Relaxed structures from a DFT study of interstitial O in a stack of monoclinic HfO2(010) between TiN(001) electrodes with 3.7 more O per nm²

They can include metastable forms and reference structures, such as a clean host or a free molecule. Learned potentials proposed many of the starting structures, and made any amorphous part.

A periodic cell (Hf56N60O121Ti60), relaxed in r2SCAN:
297
Lattice="10.59 0 0 3.6134 10.0883 0 -0.6001 1.0899 30.2853" pbc="T T T"
N 8.744 0.368 0.063
N 4.662 1.227 0.101
N 11.13 2.077 0.095
N 7.011 2.906 0.096
N 2.923 3.766 0.072
N 9.386 4.556 0.124
N 11.784 6.232 0.075
N 7.647 7.108 0.087
N 3.51 7.987 0.064
N 10.006 8.763 0.134
N 5.897 9.675 0.099
N 5.293 5.454 0.153
N 6.71 0.805 2.106
N 2.594 1.655 2.102
N 9.075 2.483 2.102
N 4.959 3.327 2.109
N 11.448 4.166 2.11
N 7.329 5.009 2.135
N 3.225 5.864 2.108
N 9.698 6.671 2.106
N 5.587 7.554 2.098
N 12.059 8.36 2.1
N 7.956 9.213 2.133
N 3.835 10.063 2.098
Ti 8.768 0.373 2.159
Ti 4.654 1.213 2.178
Ti 11.127 2.074 2.156
Ti 7.019 2.919 2.179
Ti 2.899 3.761 2.166
Ti 9.391 4.574 2.179
Ti 5.284 5.446 2.188
Ti 11.759 6.25 2.178
Ti 7.641 7.112 2.183
Ti 3.524 7.978 2.17
Ti 10.005 8.777 2.184
Ti 5.892 9.651 2.17
Ti 6.71 0.803 4.248
Ti 9.079 2.479 4.236
Ti 4.957 3.328 4.237
Ti 9.689 6.682 4.249
Ti 5.585 7.547 4.232
Ti 12.054 8.378 4.237
N 8.761 0.387 4.26
N 4.65 1.229 4.262
Ti 2.589 1.655 4.255
N 11.127 2.07 4.259
N 7.019 2.906 4.265
N 2.906 3.756 4.253
Ti 11.446 4.166 4.276
N 9.386 4.582 4.266
Ti 7.327 4.998 4.277
N 5.273 5.435 4.265
Ti 3.222 5.862 4.254
N 11.75 6.272 4.261
N 7.638 7.109 4.255
N 3.525 7.963 4.254
N 10.006 8.789 4.268
Ti 7.954 9.218 4.278
N 5.893 9.64 4.253
Ti 3.833 10.066 4.266
Ti 4.649 1.246 6.344
Ti 7.022 2.894 6.348
Ti 2.908 3.765 6.338
Ti 9.386 4.561 6.346
Ti 5.271 5.429 6.337
Ti 11.741 6.29 6.34
Ti 7.63 7.099 6.331
Ti 3.518 7.972 6.339
Ti 5.894 9.63 6.337
Ti 8.757 0.391 6.362
N 6.704 0.804 6.412
N 2.59 1.65 6.412
Ti 11.12 2.08 6.359
N 9.077 2.482 6.406
N 4.957 3.333 6.383
N 11.443 4.182 6.416
N 7.325 4.991 6.418
N 3.212 5.873 6.404
N 9.687 6.68 6.4
N 5.581 7.537 6.373
N 12.053 8.379 6.398
Ti 10.013 8.791 6.352
N 7.953 9.22 6.41
N 3.835 10.061 6.41
N 7.612 7.095 8.347
N 8.754 0.388 8.418
N 4.641 1.232 8.424
N 0.558 2.078 8.449
N 7.02 2.875 8.4
N 2.91 3.78 8.38
N 5.265 5.435 8.43
N 11.713 6.309 8.438
N 3.522 7.991 8.381
N 9.989 8.784 8.434
N 5.899 9.641 8.418
N 9.402 4.55 8.453
Ti 6.742 0.884 8.629
Ti 2.56 1.593 8.568
Ti 11.501 4.243 8.601
Ti 7.288 4.905 8.606
Ti 3.242 5.962 8.592
Ti 9.622 6.62 8.586
Ti 5.689 7.518 8.632
Ti 7.98 9.265 8.556
Ti 3.802 9.985 8.601
Ti 9.17 2.495 8.746
Ti 4.847 3.353 8.654
Ti 11.953 8.368 8.732
O 4.745 3.289 10.449
O 3.184 6.402 10.42
O 9.181 6.653 10.387
O 5.802 7.609 10.422
O 7.001 1.031 10.544
O 2.381 1.485 10.532
O 1.259 4.229 10.496
O 7.243 4.487 10.478
O 8.176 9.353 10.503
O 3.561 9.844 10.523
O 9.466 2.283 10.578
O 11.67 8.576 10.573
Hf 0.8 2.468 11.488
Hf 4.232 8.081 11.519
Hf 9.746 8.339 11.486
Hf 6.28 2.752 11.573
Hf 12.385 10.466 11.715
Hf 7.1 10.461 11.92
Hf 2.592 5.231 11.976
Hf 7.962 5.607 11.995
O 5.029 1.501 12.6
O 4.214 6.483 12.674
O 9.502 6.746 12.709
O 5.605 9.196 12.718
O 10.258 1.409 12.795
O 10.969 9.306 12.87
O 7.652 1.743 12.995
O 1.136 3.907 12.956
O 6.459 4.17 13.021
O 9.034 4.265 13.005
O 2.964 9.032 12.989
O 2.286 1.601 13.109
O 12.148 6.471 13.091
O 8.356 9.144 13.052
O 3.732 4.109 13.163
O 6.842 6.654 13.239
Hf 10.519 5.398 13.955
Hf 4.415 10.398 14.059
Hf 9.77 10.475 14.107
Hf 5.13 5.532 14.184
Hf 7.888 3.232 14.496
Hf 12.399 8.025 14.547
Hf 2.585 3.15 14.562
Hf 7.234 8.146 14.578
O 10.522 7.197 14.884
O 0.933 2.016 15.24
O 6.234 2.112 15.164
O 3.345 6.81 15.198
O 5.722 7.065 15.432
O 9.341 4.525 15.519
O 1.352 4.585 15.504
O 5.924 9.567 15.464
O 11.2 9.661 15.498
O 4.026 4.446 15.641
O 6.699 4.544 15.63
O 3.242 9.499 15.552
O 8.603 9.553 15.578
O 3.618 1.976 15.84
O 8.856 2.052 15.858
O 8.203 7.09 15.942
Hf 10.542 3.141 16.618
O 12.139 7.459 16.589
Hf 9.981 8.086 16.627
Hf 4.495 8.177 16.576
Hf 5.259 3.152 16.661
Hf 2.549 5.686 16.926
Hf 7.986 5.412 17.083
Hf 7.191 10.421 17.051
Hf 12.436 10.426 17.053
O 10.5 1.431 17.746
O 4.302 6.522 17.722
O 5.217 1.427 17.774
O 9.766 6.413 17.767
O 5.741 9.071 18.036
O 1.225 4.022 18.054
O 6.53 4.032 18.133
O 3.914 4.023 18.191
O 9.169 4.003 18.174
O 8.393 9.039 18.188
O 3.103 9.078 18.202
O 11.021 9.133 18.164
O 2.589 1.429 18.487
O 7.867 1.458 18.494
O 7.009 6.483 18.495
O 1.87 6.314 18.79
Hf 5.262 5.417 19.172
Hf 4.49 10.459 19.181
Hf 9.777 10.454 19.212
Hf 10.645 5.373 19.251
Hf 7.894 3.15 19.639
Hf 2.614 3.182 19.57
Hf 7.081 8.199 19.611
Hf 12.387 8.171 19.627
O 0.888 2.079 20.315
O 5.32 7.146 20.299
O 10.628 7.136 20.324
O 6.201 2.082 20.367
O 9.331 4.534 20.705
O 4.027 4.574 20.692
O 3.214 9.597 20.693
O 5.857 9.581 20.724
O 8.496 9.6 20.693
O 1.381 4.49 20.8
O 6.663 4.552 20.771
O 11.145 9.572 20.776
O 3.539 2.108 21.074
O 8.86 2.081 21.089
O 7.997 7.133 21.083
O 2.682 7.171 21.175
Hf 10.556 3.121 21.782
Hf 5.234 3.171 21.771
Hf 4.413 8.194 21.764
Hf 9.712 8.194 21.774
Hf 2.647 5.41 22.216
Hf 7.947 5.437 22.212
Hf 7.101 10.474 22.188
Hf 12.409 10.46 22.208
O -0.1 1.457 22.992
O 5.146 1.501 22.983
O 4.348 6.494 22.964
O 9.636 6.509 22.973
O 1.216 3.988 23.32
O 3.85 4.02 23.312
O 6.5 4.029 23.321
O 9.177 4.058 23.331
O 3.02 9.079 23.311
O 5.666 9.054 23.257
O 8.313 9.093 23.268
O 10.974 9.057 23.287
O 7.813 1.495 23.599
O 1.652 6.476 23.625
O 6.977 6.492 23.645
O 2.512 1.402 23.685
Hf 9.777 10.459 24.305
Hf 5.294 5.428 24.357
Hf 10.609 5.405 24.372
Hf 4.437 10.381 24.371
Hf 2.623 3.101 24.778
Hf 7.941 3.199 24.769
Hf 7.113 8.228 24.794
Hf 12.39 8.172 24.795
O 5.51 7.003 25.648
O 6.438 1.923 25.721
O 10.795 7.093 25.662
O 8.591 9.526 25.735
O 1.062 1.806 25.838
O 4.013 4.459 25.779
O 3.256 9.328 25.812
O 11.209 9.675 25.84
O 1.368 4.328 25.91
O 9.381 4.567 25.87
O 5.825 9.5 25.861
O 9.055 2.098 26.035
O 2.819 6.794 25.983
O 8.23 7.077 26.013
O 6.709 4.438 26.057
O 3.67 2.021 26.28
Hf 4.284 7.991 26.849
Hf 9.786 8.346 26.82
Hf 5.231 3.136 26.932
Hf 10.51 3.148 27.168
Hf 8.105 5.573 27.32
Hf 7.933 1.045 27.354
Hf 2.568 5.264 27.354
Hf 5.956 10.888 27.364
O 9.868 1.271 28.241
O 11.213 5.064 28.218
O 6.344 2.027 28.287
O 1.718 2.589 28.267
O 8.726 3.785 28.277
O 4.158 4.281 28.312
O 5.036 9.12 28.338
O 11.082 9.367 28.301
O 6.518 6.038 28.367
O 3.074 6.978 28.367
O 9.109 7.236 28.363
O 7.539 10.353 28.381
Ti 10.943 5.272 30.085
Ti 3.145 11.134 30.119
Ti 1.96 2.682 30.231
Ti 8.503 3.653 30.228
Ti 6.623 6.118 30.174
Ti 2.687 7.008 30.243
Ti 9.064 7.68 30.239
Ti 5.024 8.718 30.232
Ti 11.404 9.383 30.222
Ti 7.463 10.286 30.179
Ti 6.142 1.938 30.263
Ti 4.342 4.369 30.263

A periodic cell (Hf56N60O121Ti60), relaxed in HSE06:
297
Lattice="10.59 0 0 3.6134 10.0883 0 -0.6001 1.0899 30.2853" pbc="T T T"
Ti 6.754 0.857 0.007
Ti 4.923 3.254 0.007
N 8.736 0.362 0.104
N 4.662 1.219 0.135
N 11.129 2.064 0.127
N 7.009 2.89 0.134
N 2.929 3.749 0.111
N 11.783 6.225 0.101
N 7.644 7.098 0.117
N 3.509 7.975 0.091
N 5.89 9.661 0.135
N 9.39 4.546 0.159
N 5.289 5.445 0.181
N 10.005 8.748 0.163
N 6.71 0.794 2.113
N 2.591 1.639 2.106
N 9.076 2.473 2.108
N 4.958 3.314 2.115
N 11.452 4.154 2.108
N 7.328 4.995 2.143
N 3.224 5.853 2.109
N 9.698 6.655 2.111
N 5.586 7.543 2.102
N 12.056 8.345 2.103
N 7.957 9.2 2.142
N 3.829 10.049 2.101
Ti 8.768 0.358 2.194
Ti 4.652 1.196 2.207
Ti 11.125 2.061 2.189
Ti 7.023 2.91 2.21
Ti 2.897 3.751 2.197
Ti 9.397 4.568 2.211
Ti 5.28 5.441 2.214
Ti 11.763 6.237 2.207
Ti 7.641 7.1 2.209
Ti 3.518 7.965 2.198
Ti 10.009 8.755 2.213
Ti 5.884 9.63 2.2
Ti 9.075 2.462 4.24
Ti 4.958 3.308 4.242
Ti 3.229 5.842 4.246
Ti 5.592 7.532 4.239
Ti 12.053 8.367 4.239
N 8.76 0.371 4.262
Ti 6.704 0.788 4.255
N 4.649 1.214 4.266
Ti 2.594 1.638 4.25
N 11.129 2.054 4.262
N 7.018 2.89 4.271
N 2.907 3.74 4.257
Ti 11.448 4.146 4.269
N 9.386 4.567 4.269
Ti 7.321 4.981 4.276
N 5.274 5.419 4.268
N 11.75 6.257 4.262
Ti 9.68 6.673 4.253
N 7.637 7.095 4.257
N 3.526 7.946 4.255
N 10.004 8.776 4.272
Ti 7.952 9.208 4.277
N 5.894 9.624 4.257
Ti 3.838 10.051 4.264
Ti 8.768 0.371 6.329
Ti 4.644 1.234 6.321
Ti 11.119 2.067 6.328
Ti 7.034 2.878 6.326
Ti 2.895 3.756 6.315
Ti 9.396 4.542 6.321
Ti 5.264 5.407 6.314
Ti 11.741 6.273 6.312
Ti 7.634 7.073 6.309
Ti 3.511 7.94 6.311
Ti 10.018 8.773 6.326
Ti 5.887 9.616 6.313
N 6.708 0.788 6.413
N 2.587 1.634 6.407
N 9.082 2.466 6.406
N 4.954 3.314 6.378
N 11.443 4.167 6.412
N 7.326 4.971 6.415
N 3.211 5.855 6.395
N 9.688 6.664 6.4
N 5.583 7.518 6.368
N 12.05 8.36 6.398
N 7.953 9.203 6.407
N 3.836 10.039 6.404
N 7.622 7.067 8.327
N 3.52 7.965 8.344
N 8.762 0.367 8.387
N 4.636 1.208 8.385
N 0.56 2.057 8.405
N 7.031 2.851 8.388
N 2.903 3.766 8.366
N 9.406 4.54 8.428
N 5.267 5.412 8.399
N 11.711 6.29 8.404
N 9.986 8.774 8.41
N 5.899 9.63 8.39
Ti 7.983 9.273 8.532
Ti 6.769 0.859 8.57
Ti 2.533 1.576 8.567
Ti 4.839 3.33 8.602
Ti 11.503 4.246 8.594
Ti 7.296 4.878 8.574
Ti 3.238 5.948 8.601
Ti 9.613 6.607 8.552
Ti 5.697 7.489 8.577
Ti 3.796 9.946 8.569
Ti 9.194 2.476 8.71
Ti 11.952 8.341 8.7
O 4.818 3.223 10.378
O 7.32 4.495 10.447
O 3.121 6.368 10.381
O 9.241 6.675 10.389
O 5.787 7.573 10.354
O 7.025 0.956 10.507
O 2.354 1.504 10.508
O 9.48 2.258 10.549
O 1.205 4.245 10.482
O 11.674 8.551 10.542
O 8.162 9.364 10.475
O 3.553 9.775 10.473
Hf 9.77 8.389 11.444
Hf 0.812 2.514 11.547
Hf 6.379 2.722 11.458
Hf 4.296 8.09 11.512
Hf 12.426 10.459 11.671
Hf 8.099 5.62 11.943
Hf 7.122 10.492 11.894
Hf 2.455 5.312 12.01
O 5.083 1.513 12.544
O 4.094 6.467 12.617
O 9.611 6.843 12.737
O 5.622 9.236 12.651
O 10.277 1.389 12.769
O 6.511 4.104 12.928
O 2.989 9.038 12.948
O 10.984 9.319 12.873
O 7.682 1.738 12.969
O 1.09 3.974 12.998
O 2.286 1.642 13.077
O 3.684 4.108 13.055
O 9.054 4.361 13.11
O 6.841 6.608 13.069
O 8.329 9.182 13.061
O 12.142 6.528 13.282
Hf 5.19 5.38 13.927
Hf 9.745 10.509 14.041
Hf 4.457 10.401 14.083
Hf 10.405 5.638 14.216
Hf 2.533 3.189 14.524
Hf 7.916 3.24 14.486
Hf 12.488 8.192 14.534
Hf 7.129 8.021 14.554
O 5.183 7.243 14.785
O 6.237 2.126 15.141
O 0.925 2.032 15.226
O 8.661 6.818 15.223
O 5.929 9.638 15.444
O 4.029 4.533 15.525
O 6.654 4.611 15.505
O 11.024 7.126 15.46
O 3.267 9.541 15.54
O 11.194 9.624 15.492
O 1.365 4.545 15.607
O 9.318 4.458 15.611
O 8.56 9.543 15.559
O 3.593 2.046 15.839
O 8.865 2.028 15.838
O 2.895 7.099 15.905
O 6.796 7.424 16.544
Hf 10.529 3.149 16.645
Hf 5.249 3.172 16.607
Hf 4.674 8.061 16.582
Hf 9.79 8.233 16.596
Hf 7.847 5.683 16.937
Hf 7.143 10.438 17.029
Hf 2.672 5.439 17.058
Hf 12.46 10.461 17.051
O 5.215 1.445 17.72
O 9.584 6.554 17.727
O 10.478 1.449 17.783
O 4.443 6.427 17.761
O 6.504 4.047 18.062
O 1.216 4.051 18.119
O 5.711 9.141 18.125
O 11.02 9.109 18.058
O 3.86 4.022 18.16
O 9.179 4.065 18.185
O 3.071 9.07 18.182
O 8.378 9.101 18.197
O 2.563 1.462 18.479
O 7.863 1.458 18.498
O 12.285 6.5 18.488
O 7.141 6.34 18.78
Hf 5.334 5.393 19.248
Hf 10.547 5.439 19.169
Hf 4.47 10.456 19.192
Hf 9.771 10.491 19.194
Hf 2.584 3.152 19.618
Hf 7.896 3.206 19.586
Hf 7.075 8.19 19.62
Hf 12.362 8.211 19.616
O 6.168 2.108 20.325
O 5.326 7.151 20.323
O 10.609 7.162 20.307
O 0.901 2.086 20.354
O 4.023 4.538 20.694
O 9.317 4.58 20.705
O 3.195 9.601 20.693
O 8.493 9.61 20.694
O 11.14 9.596 20.741
O 1.358 4.547 20.761
O 6.667 4.513 20.819
O 5.838 9.577 20.762
O 3.532 2.097 21.108
O 8.847 2.123 21.069
O 2.695 7.136 21.082
O 7.97 7.191 21.176
Hf 5.234 3.149 21.797
Hf 10.535 3.163 21.77
Hf 4.397 8.203 21.768
Hf 9.701 8.207 21.781
Hf 2.634 5.416 22.204
Hf 7.945 5.457 22.232
Hf 7.093 10.46 22.206
Hf 12.401 10.505 22.199
O -0.12 1.481 22.988
O 5.144 1.494 23
O 4.324 6.503 22.963
O 9.638 6.517 22.984
O 1.212 4.007 23.31
O 3.837 4.034 23.322
O 9.168 4.077 23.349
O 3.002 9.1 23.295
O 5.65 9.057 23.279
O 8.309 9.104 23.298
O 10.969 9.089 23.276
O 6.483 4.038 23.357
O 7.803 1.51 23.616
O 1.645 6.491 23.613
O 2.502 1.405 23.701
O 6.964 6.49 23.684
Hf 9.774 10.461 24.331
Hf 5.274 5.441 24.367
Hf 10.606 5.413 24.386
Hf 4.425 10.399 24.373
Hf 2.616 3.105 24.791
Hf 7.933 3.208 24.793
Hf 7.101 8.228 24.818
Hf 12.38 8.18 24.787
O 5.493 7.007 25.674
O 10.784 7.106 25.655
O 6.437 1.924 25.752
O 4.011 4.461 25.799
O 3.246 9.33 25.796
O 8.588 9.524 25.76
O 1.059 1.81 25.855
O 1.365 4.329 25.925
O 9.379 4.573 25.892
O 5.805 9.5 25.878
O 11.199 9.669 25.857
O 2.8 6.812 26.002
O 9.042 2.113 26.074
O 6.705 4.434 26.092
O 8.216 7.09 26.055
O 3.664 2.033 26.298
Hf 9.779 8.341 26.841
Hf 4.265 8.008 26.861
Hf 5.227 3.144 26.962
Hf 10.507 3.146 27.204
Hf 8.098 5.57 27.347
Hf 7.92 1.044 27.376
Hf 2.565 5.274 27.37
Hf 5.97 10.888 27.377
O 9.836 1.27 28.283
O 6.346 2.036 28.321
O 1.697 2.548 28.308
O 8.74 3.802 28.319
O 4.139 4.271 28.342
O 11.239 5.047 28.26
O 11.073 9.37 28.33
O 6.53 6.008 28.425
O 3.074 6.973 28.393
O 9.115 7.229 28.393
O 5.029 9.118 28.362
O 7.529 10.362 28.43
Ti 10.961 5.264 30.13
Ti 6.609 6.106 30.222
Ti 5.028 8.724 30.248
Ti 11.387 9.359 30.245
Ti 7.477 10.274 30.219
Ti 3.125 11.119 30.152
Ti 1.942 2.653 30.268
Ti 8.518 3.659 30.259
Ti 2.701 7.009 30.271
Ti 9.061 7.653 30.261
